Computed values

Hg6SSeTe4 (P3m1, no. 156) was studied in PBE0 (remark: doubtful: the run may have ended in a false, metastable or unconverged electronic or spin state), where its theoretical direct band gap equals 0.539 eV.